Computed values

Compound & System & Functional & Shortest bond from adsorbate N to surface Zr [Å] & Largest change in C-N bond length on adsorption [Å] \\
\hline
NMe3 adsorbed on hydroxylated monoclinic ZrO2(-111), with 4.5 bridging OH per nm² & coverage 0.75 per nm², intact & r2SCAN+rVV10 & 2.57 & 0.025 \\